Within DFT (LDA), Ba2LaFe3O9 (P-3m1) (under uniaxial strain of +1% in the [11-20] direction) is found to have a V/N of 11.3 A^3/atom.
Within DFT-PBE, GeSiN2O (Cc) is found to have a V/N of 13.2 A^3/atom.
A two-dimensional structure of GeSb2Se4 was studied in r2SCAN+rVV10 (remark: doubtful), where its conduction band minimum below the vacuum level equals 4.71 eV.
Within DFT-PBE, ordered AlP0.25As0.75 (R3m) (remark: doubtful) is found to have a c-axis lattice parameter of 39.32 Å.
CaZn2PAs (P2/m) was studied in DFT-PBE, where its V/N equals 22.5 A^3/atom.
Within revPBE, Ba2HfPbO6 (P4/mmm) is found to have an electron effective mass m* of 0.17 m_e.
Within PBE+D3(BJ), SbTaF8 (Cmmm) (remark: doubtful) is found to have an electron effective mass m* of 1.26 m_e.
Within PET-MAD-S 1.6 (machine-learned potential), YAgOS (I-4m2) is found to have a V/N of 18.0 A^3/atom.